| compound | case | theory | remark | ν̃_harm [cm-1] | harmonic vibrational frequency upon H-to-D isotopic substitution [cm-1] |
|---|---|---|---|---|---|
| α-cristobalite SiO2(101) with 4.9 single silanols per nm² | band of the O-H stretch of hydrogen-bonded OH bonded to Si (mixed with the O-H stretch of hydrogen-bonded OH bonded to Ge; the lower in wavenumber of 2 such; one mode per cell) at the reacting site before the step Ge-O-H* + Hf(NMe2)4 → Ge-O-Hf(NMe2)3* + HNMe2 (earlier: GeCl4 binds at O-H and loses Cl as HCl, then H2O replaces the grafted group's Cl with OH, releasing HCl (three times)), 1.6 nm² cell | r2SCAN+rVV10 | such values missed their lab check in r2SCAN+rVV10 | 3441 | 2507 |